DFT results

Crystal & Symmetry & Method & Remark & Hole mass (harmonic mean over directions) [m_e] \\
\hline
strontium magnesium tungstate & P4/mcc & revPBE & doubtful & 1.441 \\